spin-polarized r2SCAN+rVV10 on geometries relaxed without spin predicts that (001)-oriented polar orthorhombic Hf0.5Zr0.5O2 (space group Pca2_1) between short-circuited tantalum-terminated TaN(111) electrodes (8 cation planes thick, ordered alloy, rock-salt TaN strained to fit the film, abrupt single-domain model, polarization counted from cubic fluorite, with 1/2 O added and 1/2 H added for each outermost cation at its top interface, polarized toward the top interface) (remark: the same calculation in HSE06 missed its lab check; an electrode reconstructed) has an electron barrier (interface that the polarization points away from) of 0.97 eV, an electron barrier (interface that the polarization points toward) of 1.31 eV, a hole barrier (interface that the polarization points away from) of 3.64 eV and a hole barrier (interface that the polarization points toward) of 3.29 eV.